First-principles data

crystal  system  functional  remark  oxygen-17 quadrupolar coupling C_Q [MHz]
a-InGaZnO (In:Ga:Zn = 4:1:1)  O atom (bonded to 3 In and 1 Zn; 2.91 Å from the defect) at interstitial H (charge -1; as H on metal; nearest metals In at 1.9 Å, Zn at 2.0 Å, In at 2.0 Å, Ga at 3.2 Å and In at 3.5 Å)  HSE06 on r2SCAN geometries  such values missed their lab check; a learned potential made the glass; usually not the lowest form at this charge  3.22